- amorphous InGaZnO4 (cooled at 270 K/ps), metal with a share of the trapped electrons at an O vacancy (charge 0): HSE06 on r²SCAN geometries (remark: such values missed their lab check; a learned potential made the glass; some sites aren't minima in HSE06; some sites include a lasting rearrangement of the glass) size of the quadrupole coupling C_Q of ⁶⁷Zn (mean over 11 sites where that is Zn) 26.1 MHz, size of the quadrupole coupling C_Q of ⁶⁷Zn (lowest of 11 sites where that is Zn) 9.6 MHz, size of the quadrupole coupling C_Q of ⁶⁷Zn (highest of 11 sites where that is Zn) 47.8 MHz, scatter (1σ) of the size of the quadrupole coupling C_Q of ⁶⁷Zn (over 11 sites where that is Zn) 12.8 MHz